Simulation summary

HSE06 (partly with r²SCAN force constants) + T-matrix and Boltzmann transport run on 3C-SiC, Co dopant on a C site, charge state +2, 1 unpaired electron, off-center Co, resembling a vacancy-interstitial pair, phonon-carrier scattering neglected, defect concentration 1×10²⁰ cm⁻³ (remark: the same calculation in r2SCAN missed its lab check on dopants that give free carriers; the defect's scattering is probably a little low; leaves out scattering by the defect's spin or reorientation; may not be converged in the phonon mesh; from a small supercell, whose images affect the defect strongly; rough, as a distortion around the defect is nearly unstable) finished: suppression of the phonon thermal conductivity at room temperature = 74 %, Δ(1/κ) at room temperature = 5.1 m K/kW
HSE06 (partly with r²SCAN force constants) + T-matrix and Boltzmann transport run on 2H-AlN, Ce dopant on an Al site, defect conc. 1E20/cm³, zero charge, 1 unpaired e⁻, directional avg. (remark: the same calculation in r2SCAN missed its lab check; leaves out scattering by the defect's spin or reorientation) finished: suppression of the phonon thermal conductivity at room temperature = 68 %, Δ(1/κ) at room temperature = 6.3 m K/kW
PBEsol (partly with r²SCAN force constants) + T-matrix and Boltzmann transport run on diamond cubic Si (space group Fd-3m), Rh on Si's site, neutral, 1 unpaired electron, 1e20 defects/cm³ (remark: the same calculation in r2SCAN missed its lab check; leaves out scattering by the defect's spin or reorientation; rough, as its electronic state depends on the k-points) finished: suppression of the phonon thermal conductivity at room temperature = 66 %, Δ(1/κ) at room temperature = 15 m K/kW
PBEsol (partly with r²SCAN force constants) + T-matrix and Boltzmann transport run on wurtzite GaN (space group No. 186), Li dopant on a Ga site, neutral charge state, spin moment 2 μB, defect density 1×10²⁰ cm⁻³, orientationally averaged (remark: the same calculation in r2SCAN missed its lab check; leaves out scattering by the defect's spin or reorientation; the change in the bonds probably reaches beyond the atoms calculated; from a small supercell, whose images affect the defect strongly; sensitive to a small gap between the defect's levels) finished: suppression of the phonon thermal conductivity at room temperature = 59 %, Δ(1/κ) at room temperature = 6.4 m K/kW
PBEsol (partly with r²SCAN force constants) + T-matrix and Boltzmann transport run on zinc-blende BP (space group F-43m), interstitial Co, charge +1, 2 unpaired electrons, no free-carrier scattering, 1e20 defects/cm³ (remark: the same calculation in r2SCAN missed its lab check on dopants that give free carriers; leaves out scattering by the defect's spin or reorientation; from a small supercell, whose images affect the defect strongly) finished: suppression of the phonon thermal conductivity at room temperature = 64 %, Δ(1/κ) at room temperature = 3.5 m K/kW
HSE06 (partly with r²SCAN force constants) + T-matrix and Boltzmann transport run on w-InN, vanadium dopant on an In site, +2 charge state, 1 × 10²⁰ defects per cm³, excluding scattering by free carriers, isotropic average (remark: the same calculation in r2SCAN missed its lab check on dopants that give free carriers; the defect's scattering is probably a little low; the change in the bonds probably reaches beyond the atoms calculated; from a small supercell, whose images affect the defect strongly) finished: suppression of the phonon thermal conductivity at room temperature = 52 %, Δ(1/κ) at room temperature = 8.1 m K/kW
HSE06 (partly with r²SCAN force constants) + T-matrix and Boltzmann transport run on α-Ga2O3 (space group R-3c), interstitial F, charge -1, no free-carrier scattering, 1e20 defects/cm³, averaged over directions (remark: the same calculation in r2SCAN missed its lab check on dopants that give free carriers; the defect's scattering is probably a little low) finished: suppression of the phonon thermal conductivity at room temperature = 6.8 %, Δ(1/κ) at room temperature = 5.0 m K/kW
r²SCAN + T-matrix and Boltzmann transport run on zinc-blende InAs (space group No. 216), H dopant on an As site, neutral, off-site H, vacancy–interstitial-like, defect concentration 1×10²⁰ cm⁻³ (remark: this method missed its lab check; the host's gap nearly or wholly closes in this functional) finished: suppression of the phonon thermal conductivity at room temperature = 59 %, Δ(1/κ) at room temperature = 61 m K/kW
r²SCAN + T-matrix and Boltzmann transport run on c-In2O3, Er dopant on an In site, 1 × 10²⁰ cm⁻³ defects in the +2 charge state on C2 indium sites, excluding phonon scattering by free carriers (remark: this method missed its lab check on dopants that give free carriers; the defect's scattering is probably a little low) finished: suppression of the phonon thermal conductivity at room temperature = 20 %, Δ(1/κ) at room temperature = 18 m K/kW
PBEsol (partly with r²SCAN force constants) + T-matrix and Boltzmann transport run on tetragonal GeO2, interstitial B atom, +3 charge state, 1 × 10²⁰ defects per cm³, excluding scattering by free carriers, isotropic average (remark: the same calculation in r2SCAN missed its lab check on dopants that give free carriers; the defect's scattering is probably a little low) finished: suppression of the phonon thermal conductivity at room temperature = 28 %, Δ(1/κ) at room temperature = 8.4 m K/kW
r²SCAN + T-matrix and Boltzmann transport run on monoclinic HfO2 (space group No. 14), Ni dopant on a Hf site, defect conc. 1E20/cm3, q = -2, 2 unpaired e⁻, directional avg., excl. free-carrier scattering (remark: this method missed its lab check on dopants that give free carriers; the defect's scattering is probably a little low; leaves out scattering by the defect's spin or reorientation; the host's anharmonic force constants fit less well than usual) finished: suppression of the phonon thermal conductivity at room temperature = 15 %, Δ(1/κ) at room temperature = 13 m K/kW
HSE06 (partly with r²SCAN force constants) + T-matrix and Boltzmann transport run on zinc-blende ZnTe, C dopant on a Te site, q = -2, defect density 1×10²⁰ cm⁻³, without phonon-carrier scattering (remark: the same calculation in r2SCAN missed its lab check on dopants that give free carriers; the defect's scattering is probably a little low) finished: suppression of the phonon thermal conductivity at room temperature = 35 %, Δ(1/κ) at room temperature = 30 m K/kW